LAK on r2SCAN geometries predicts that an O atom (bonded to 1 In, 1 Ga and 2 Zn at 1.82 to 2.32 Å) in a-InGaZnO4 obtained at a quenching rate of 3 K ps⁻¹ (quenched, defect-free, sample ID 5) (remark: such values missed their lab check; a learned potential made the glass) has a ¹⁷O C_Q of 3.89 MHz.